Computed values

W at the Σ5 (310)[001] symmetric tilt grain boundary of Cu (fcc), 1.24 at/nm² of solute by RPBE (remark: the same calculation in r2SCAN missed its lab check) → segregation energy from its most stable site in bulk Cu (negative if bound) (most stable site) -0.45 eV
surface-bound C₂H₅ on silicon-terminated TaSi₂(10-12) by rev-vdW-DF2 (remark: this method missed its lab check) → formation energy (against CH4(g) and H2(g)) 0.62 eV
a-Si₃N₄ with 4.3 NH₂/nm² and 4.3 NH/nm², reaction [C5H7O2]* + HfCp(OMe)3 → OMe* + [C5H7O2]Hf(C5H5)(OMe)2 (HfCp(OMe)3 = (cyclopentadienyl)trimethoxohafnium) at a full inhibitor layer of acetylacetone (enol) (bound by Hacac + NH2* → C5H7O2* + NH3; 3.4 per nm²), less one molecule per cell,, 1.16 nm² surface unit cell by r2SCAN+rVV10 (remark: not checked against measurements; an unconfirmed saddle; its edge-sharing tetrahedra may be unusually reactive; one patch of a glass that a learned potential made; the slab has a lower form) → transition-state energy (relative to the separated reactants) 1.84 eV, activation barrier (from the adsorbed state) 2.70 eV
Si-I, defect pair of substitutional Sn and substitutional B, q = -1, C3v by RPBE at r2SCAN's lattice → mean distance from B to 3 Si neighbours (for the defect's B, 64-site cell, one k-point) 2.054 Å
an adatom of Se on the S face on free-standing monolayer MoSSe (Janus 2H) by dielectric-dependent range-separated hybrid r2SCAN (remark: such values missed their lab check) → transition level above valence band (+1/0) 0.14 eV, transition level below conduction band (+1/0) 2.46 eV, transition level relative to the vacuum level (+1/0) -6.20 eV
gas-phase reaction Sc(MeCp)3 + H2O → Sc(MeCp)2(OH) + MeCpH by CCSD(T)//PBE0-D3(BJ) (remark: not checked against measurements) → reaction enthalpy at 298 K -40.9 kJ/mol
polar Pca2₁ phase of HfO₂ with 6.25 cat.% Ti, epitaxially strained to the (111) plane of the polar phase at -3% biaxial strain, in its own lowest-energy orientation, single Hf₃₀Ti₂O₆₄ SQS by DFT (PBEsol) (remark: not checked against measurements) → energy relative to the polar Pca21 film -1.0 meV per formula unit
decomposition of surface-bound RuO₂ to surface-bound RuO and O on Ru(0001) with 15.7 coadsorbed Si atoms per nm², 1.02 nm² surface supercell by harmonic transition-state theory on RPBE//rev-vdW-DF2 (remark: the layer is metastable; no saddle was found on the path) → log10 of the forward rate constant in s⁻¹ (200 °C) 12.1, log10 of the forward rate constant in s⁻¹ (300 °C) 12.5, log10 of the forward rate constant in s⁻¹ (400 °C) 12.7, log10 of the backward rate constant in s⁻¹ (300 °C, per site at unit coverages) 9.5, log10 of the reaction probability per collision from the gas (300 °C) 0.0
hydroxylated bixbyite In₂O₃(111) substrate with 3.4 × 10¹⁴ bridging OH groups/cm², C atom (in C3H9Si; bonded to 3 H and Si; one of 3 alike) of the adsorbed product of the step O-H* + SiMe3(NMe2) → O-SiMe3* + HNMe2, adsorption density 0.56 nm⁻² by r2SCAN ΔSCF on r2SCAN+rVV10 geometries (remark: its lab check passed, but had no case like this; the product may have lower forms) → core-level C 1s binding energy (from the vacuum level of the adsorbate-free surface, calibrated to one measured line) 288.50 eV
a rearranged form of amorphous SiO2 with free OH, after adsorbing 2.8 HF per nm², 1.45 nm² cell by r2SCAN+rVV10 (remark: a rebuilt layer, which a real surface needn't reach; from a provisional projection; one patch of a glass that a learned potential made) → mean ICOHP of the intact back bonds to Si before the modification (lifted surface O bonded to 1 H of the added atoms) -8.79 eV, mean ICOHP of the intact back bonds to Si after the modification (lifted surface O bonded to 1 H of the added atoms) -8.89 eV
In-Ga-Zn oxide (amorphous, 3:1:1 metal atomic ratio), O atom (bonded to 3 In at 2.10 to 2.14 Å) (the higher in coupling of 2 such), quenched structure 3, no defects by DFT (r2SCAN) (remark: such values missed their lab check; a learned potential made the glass) → quadrupole coupling C_Q of ¹⁷O 5.09 MHz, field-gradient asymmetry η 0.41
Si–O bond cleavage in Si(OSiH₃)(OH)₂-OSiH₃ (a cluster model of SiO₂) by aqueous F⁻ in the presence of NH₄⁺, associative route in 1 M pre-associated etchant with 3 extra explicit solvent waters by ωB97M-V/SMD//B3LYP-D4 (remark: this method missed its lab check) → Gibbs energy of the reactant complex relative to the separated reactants (25 °C) 14.4 kJ/mol, Gibbs energy of the first transition state relative to the separated reactants (Si-F forms, 25 °C) 35.3 kJ/mol, Gibbs energy of the intermediate relative to the separated reactants (adduct, 25 °C) 24.2 kJ/mol, Gibbs energy of the second transition state relative to the separated reactants (Si-O breaks, 25 °C) 64.5 kJ/mol, Gibbs energy of the product complex relative to the separated reactants (25 °C) 34.5 kJ/mol
decomposition of surface-bound CCHCHCHCCH₂CH₂CHO to surface-bound CCHCHCHCCH₂CH₂CO and hydrogen adatom on Rh(111) by r2SCAN+rVV10//rev-vdW-DF2 (remark: not checked against measurements; the slab's lower magnetic state isn't used) → reaction energy (each species adsorbed separately) -0.73 eV
bare amorphous HfO2, etch step *OH + *OH → *O + H2O(g) (H2O forming from OH and a neighbouring OH; once the site has reacted with 2 HBr), 1.19 nm² cell by r2SCAN+rVV10 (remark: not checked against measurements; one patch of a glass that a learned potential made; the initial surface may have a lower form) → reaction energy (to the separated products) 1.77 eV, reaction energy (to the adsorbed products, before desorption) 0.58 eV
gaseous thiophene, C atom (bonded to H and 2 C; one of 2 alike), free gas-phase molecule by r2SCAN on r2SCAN+rVV10 geometries → Bader charge of C (ground state) 0.11 e, Bader charge of C (with the core hole, counting its charge) -1.20 e
beta-Ga₂O₃ (C2/m, monoclinic), defect pair of a Ga vacancy defect and an In substitutional on Ga, minimum-energy configuration at every charge state by hybrid DFT (HSE06) (remark: the supercell may bias an open shell's anisotropy; not checked against measurements) → slope of the formation energy with tensile biaxial strain in the (001) plane (charge -2, Fermi level at the valence band top) 5 meV/%, slope of the formation energy with tensile strain under uniaxial stress along [100] (charge -2, Fermi level at the valence band top) -87 meV/%
gas-phase reaction Ru(MeCp)(dmpd) + H2 → Ru(dmpd)H + MeCpH, dmpd: 2,4-dimethylpentadienyl by PBE0-D3(BJ) (remark: not checked against measurements) → reaction enthalpy at 298 K 287.1 kJ/mol, reaction entropy at 298 K and 1 bar 79 J/(mol K)
reaction Mo(EtCp)2* + O* → Mo(EtCp)* + cyclo[C(CH2CH3)(O)CHCHCHCH]* on Mo(110) by harmonic transition-state theory on optB88-vdW//rev-vdW-DF2 (remark: the same calculation in rev-vdW-DF2 missed its lab check on barriers; the saddle is only one stage's, and another may be higher; a lower path, on which other bonds change too, may exist; DFT didn't follow the whole path) → log10 of the forward rate constant in s⁻¹ (200 °C, per site at unit coverages) -18.5, log10 of the forward rate constant in s⁻¹ (300 °C, per site at unit coverages) -13.1, log10 of the forward rate constant in s⁻¹ (400 °C, per site at unit coverages) -9.3, log10 of the backward rate constant in s⁻¹ (300 °C, per site at unit coverages) 1.9
low-density amorphous InGaZnO₄ (5.24 g/cm³), Zn atom (bonded to 4 O; 2.70 Å from the defect) at interstitial H (charge -1; as a hydroxyl; nearest metals Zn at 2.7 Å, In at 2.8 Å, Ga at 2.8 Å, In at 3.0 Å and Zn at 3.1 Å) by DFT (r2SCAN) (remark: not checked against measurements; a learned potential made the glass; metals trap two of the electrons, and in HSE06 such forms are almost never as stable as charge +1; includes a lasting rearrangement of the glass; without the cell's charged background, about 0.2 eV higher per unit of positive charge; with the core hole its sign may differ) → initial-state Zn 1s binding-energy shift (relative to its element's mean in the defect-free film) 0.14 eV, initial-state Zn 1s binding-energy shift (relative to the same atom without the defect) 0.07 eV
single Ru atom adsorbed on W(110) at a biaxial strain of −1.5% by RPBE (remark: not checked against measurements) → hopping diffusion barrier in the easiest direction 0.827 eV
In-Ga-Zn oxide (amorphous, 4:2:3 metal atomic ratio), H atom (neighbours Zn at 1.57 Å (which has 3 O), In at 2.14 Å (5 O); nearest O at 2.51 and 2.57 Å) at interstitial H (charge -1; as H on metal; nearest metals Zn at 1.6 Å, In at 2.1 Å, In at 2.9 Å, In at 3.0 Å and In at 3.1 Å) by DFT (r2SCAN) (remark: such values missed their lab check, which had only other elements; a learned potential made the glass; usually not the lowest form at this charge) → quadrupole coupling C_Q of ²H 0.068 MHz, field-gradient asymmetry η 0.30
Co (P6₃/mmc, hexagonal), O trapped at a vacancy, FM order, vacancy fraction at its equilibrium value, P_O₂ = 1 bar, formation of compound phases not considered by RPBE (remark: not checked against measurements) → log10 of the solubility in O atoms per host atom (100 °C) -17.4, log10 of the solubility in O atoms per host atom (400 °C) -11.3, log10 of the solubility in O atoms per host atom (800 °C) -8.4
NiAl (Pm-3m), S trapped at a vacancy of Ni, S next to 8 Al and 6 Ni, including the vacancy's formation, S taken from S2 gas, removed Ni referred to the pure element by r2SCAN+rVV10 on rescaled r2SCAN geometries (remark: not checked against measurements) → solution energy (without zero-point energy) 1.86 eV, solution energy (with zero-point energy from r2SCAN) 1.86 eV
a shorted capacitor of polar (Pca21) Hf0.5Zr0.5O2 (001) between Ti-ended TiN(111) electrodes, 8 cation planes thick, ordered alloy, rock-salt TiN strained to fit the film, abrupt single-domain model, polarization counted from cubic fluorite, with 1 O added for each outermost cation at its top interface, polarized away from the top interface, planes counted from the interface that the polarization points away from by r2SCAN+rVV10 (remark: not checked against measurements; the film became distorted at an interface) → mean cation Bader charge in cation plane 1 2.66 e, mean cation Bader charge in cation plane 2 2.67 e, mean cation Bader charge in cation plane 3 2.67 e, mean cation Bader charge in cation plane 4 2.67 e, mean cation Bader charge in cation plane 5 2.67 e, mean cation Bader charge in cation plane 6 2.64 e